{"formula": "NiSi", "sg": "Pnma", "case": "randomly placed Ti atoms on Ni sites, 6.2 per 100 lattice sites, or 12% of the Ni sites", "xc": "DFT-PBEsol", "remark": "a cell changed shape, which a film might not allow", "density of states at the Fermi level [states/(eV atom)]": 0.40}
{"formula": "Mo3Si", "sg": "Pm-3n", "case": "freestanding [110]-oriented nanowire, 0.43 nm in diameter,, 7-atom Mo5Si2 repeat unit", "xc": "DFT (r2SCAN)", "remark": "magnetic here, unlike the bulk, perhaps spuriously; functionals differ widely on its moments; a lower magnetic state may have been missed", "density of states at the Fermi level (broadened, with the Fermi level inside its gap) [states/(eV atom)]": 0.000}
{"formula": "Al3Sc", "sg": "Pm-3m", "case": "random distribution of Pd on the Al sublattice, 2.9 defects per 100 lattice sites, i.e. 4% of the Al sublattice", "xc": "r2SCAN on PBEsol geometries", "density of states at the Fermi level [states/(eV atom)]": 0.30}
{"formula": "LuSi", "sg": "Cmcm", "case": "random distribution of Lu on the Si sublattice, 6.2 defects per 100 lattice sites, i.e. 12% of the Si sublattice", "xc": "r2SCAN on PBEsol geometries", "remark": "many defects may have changed form on relaxing; a cell changed shape, which a film might not allow", "density of states at the Fermi level [states/(eV atom)]": 0.53}
{"formula": "Ni2Al3", "sg": "P-3m1", "case": "random distribution of C on the Ni sublattice, 6.0 defects per 100 lattice sites, i.e. 15% of the Ni sublattice", "xc": "r2SCAN on PBEsol geometries", "remark": "many defects may have changed form on relaxing; a cell changed shape, which a film might not allow", "density of states at the Fermi level [states/(eV atom)]": 0.28}
{"formula": "TiSi", "sg": "Pnma", "case": "randomly distributed Si vacancies, defect concentration 6% on the Si sublattice, 3.1 per 100 sites overall, FM starting configuration", "xc": "DFT-PBEsol", "remark": "relaxed without spin", "density of states at the Fermi level [states/(eV atom)]": 0.56}
{"formula": "Mo", "sg": "Im-3m", "case": "random distribution of Ru on the Mo sublattice, 12.0 defects per 100 lattice sites", "xc": "DFT-PBEsol", "density of states at the Fermi level [states/(eV atom)]": 0.83}
{"formula": "Mo3Al", "sg": "Pm-3n", "case": "freestanding [100]-oriented nanowire, 0.97 nm in diameter,, 24-atom Al6Mo18 repeat unit", "xc": "RPBE on rescaled r2SCAN geometries", "remark": "functionals differ widely on its moments", "density of states at the Fermi level [states/(eV atom)]": 0.817}